We ran r2SCAN+rVV10 on a Sn substitutional on In (Sn$_{In}$) in rhombohedral Ag$_{5}$In in R3m, #160 (1 out of 4) and found that its substitution energy is 0.36 eV.

When In substituting for Sn (next to 6 S) in Sn5S6Se4 in Cm (1 in 10) is calculated with rVV10 (remark: doubtful: it relaxed to a cell whose proportions differ from the given one's by over 8%), the substitution energy is 0.34 eV.

When Cd substituting for Ir in Cr3Ir in Pm-3n (1 in 8) is calculated with r2SCAN, the substitution energy is 2.74 eV.

When Ge substituting for Si in Co2PdSi2 in P4/mbm (1 in 12) is calculated with HSE06 (remark: doubtful: it includes the strain energy of another functional's geometry), the substitution energy is 0.90 eV.

When Zn substituting for Hg (site 1 of 2) in MgCd2Hg2Te5 in Cm (1 in 6) is calculated with PBEsol, the substitution energy is -0.48 eV.

We ran HSE06 on a Fe substitutional on Mn (Fe$_{Mn}$) in tetragonal V$_{2}$MoMn in P4/mmm, #123 (1 out of 8) and found that its substitution energy is -0.54 eV.

When Pd substituting for Co in ScZrRuCo in F-43m (1 in 8) is calculated with r2SCAN (remark: doubtful: the cells may be in different spin or electronic states, so their differences needn't come from the stated change), the substitution energy is -2.35 eV.

When an Ag substitutional on Ti (Ag$_{Ti}$) in columbite TiO$_{2}$ (1 out of 8) is calculated with LDA (remark: doubtful: it includes the strain energy of another functional's geometry), the substitution energy is 11.25 eV.